Computed values

[optB88-vdW] La8P8Se7S in Pm (remark: doubtful: it includes the strain energy of another functional's geometry): mixing energy relative to LaPS and LaPSe in the Pnma structure = 6.005 meV per atom